First-principles data

HfZrO4 in Pc, Al on Hf's site next to F on O's site, polar orthorhombic phase, Hf and Zr in alternate (001) planes, charge -1, spin 1/2, on the O site with 2 Hf and 1 Zr at a mean 2.11 Å, about C1 symmetry, nucleus: Zr with 7 O at 2.07 to 2.26 Å, 3.52 Å from the atom with the most spin by DD-PBE0 on HSE06 geometries (remark: not checked against measurements) → quadrupole coupling eQVzz/h of ⁹¹Zr -29.5 MHz
monoclinic zirconium oxide in #14, Ti–F defect pair (Ti_Zr–F_O), charge -1, spin 1, on the O site with 3 Zr at a mean 2.09 Å, about C1 symmetry, nucleus: Zr with 7 O at 2.09 to 2.27 Å, 3.28 Å from the atom with the most spin by DD-PBE0 on HSE06 geometries (remark: not checked against measurements) → quadrupole coupling eQVzz/h of ⁹¹Zr 14.2 MHz